First-principles data

## Pbcn V2C(111) on Fm-3m MgO(100)
r2SCAN+rVV10 results
closest atomic contact across the interface: 1.94 Å
interface dipole (ID): 1.82 eV

## MgSb$_{2}$O$_{6}$(100) covered by TeO$_{2}$(101)
r2SCAN+rVV10 results
work of separation W$_{sep}$: 0.798 J m-2
closest atomic contact across the interface: 1.97 Å
interface dipole (ID): -0.631 eV

## P63/mcm Ti5Si3(0001) on P42/nmc ZrO2(101)
r2SCAN+rVV10 with HSE06 band edges results
remark: this method failed a lab check: a barrier's change between two metals on one substrate
barrier height Φ$_{Bn}$: 1.21 eV
barrier height Φ$_{Bp}$: 4.49 eV

## In3GaN4 [Pmn21], (100) surface
r²SCAN results
surface formation energy: 1.59 J m-2

## SrCO$_{3}$(101) on top of Ca$_{4}$P$_{2}$O(001)
r2SCAN+rVV10 with HSE06 band edges results
VBO (SrCO$_{3}$ − Ca$_{4}$P$_{2}$O): -4.20 eV
CBO (SrCO$_{3}$ − Ca$_{4}$P$_{2}$O): 0.170 eV

## Bi$_{2}$TeO$_{6}$(010) covered by SrTiO$_{3}$(100)
r2SCAN+rVV10 results
work of separation W$_{sep}$: 1.69 J m-2
closest atomic contact across the interface: 2.00 Å
interface dipole (ID): -0.835 eV

## t-HfO$_{2}$(001) covered by LiCl(100), lattice match 2
r2SCAN+rVV10 results
work of separation W$_{sep}$: 0.285 J m-2
closest atomic contact across the interface: 2.04 Å
interface dipole (ID): -0.265 eV

## hexagonal Co(0001) covered by rock-salt NbN(100)
r2SCAN+rVV10 results
work of separation W$_{sep}$: 2.64 J m-2
closest atomic contact across the interface: 2.49 Å
ΔΦ (NbN relative to Co): -1.92 eV

## Cmc21 Zn2PN3(100) on P63mc GaN(10-10)
r2SCAN+rVV10 results
work of separation W$_{sep}$: 1.55 J m-2
closest atomic contact across the interface: 1.99 Å
interface dipole (ID): -0.721 eV

## SrO(100) covered by ZrSi$_{2}$(010), lattice match 2
r2SCAN+rVV10 results
remark: this method failed a lab check: work of separation
work of separation W$_{sep}$: 1.04 J m-2

## a-Si$_{0.6}$Nd$_{0.4}$O$_{1.8}$ in contact with 4H-SiC
dielectric-dependent PBE0 results
remark: a learned potential made the glass; 4f levels left out
computed insulator bandgap E$_{g}$: 7.25 eV

## CsBaZn[B(OH)$_{4}$]F$_{4}$ [I$\bar{4}$]
r²SCAN results
computed direct band gap: 4.80 eV